Calculations on Li substituting for Hf in monoclinic hafnium(IV) oxide (P21/c) (μ_tot(q = -1) = 0 μB, μ_tot(q = -2) = 1 μB, q = -2 in a metastable atomic configuration) with DD-r2SCAN (remark: one charge is never the lowest (negative U)) yield a generalized coordinate change ΔQ, charge states -1/-2 of 6.81 amu^½ Å and a maximum ionic displacement between the -1 and -2 charge states of 0.85 Å.